Computed values

Q: What does HISS give for As_Hf in monoclinic HfO₂ (#14) (net spin 0 μB at charge -3 and 1 μB at charge -4) (remark: one charge is never the lowest (negative U); the same atoms are lower as another defect; a lower electronic state was found; it has rearranged away from the named sites; from an extrapolated curve; such values missed their lab check)?
A: The reorganization energy in charge state -4, from the optimized geometry of charge state -3 is 3.91 eV.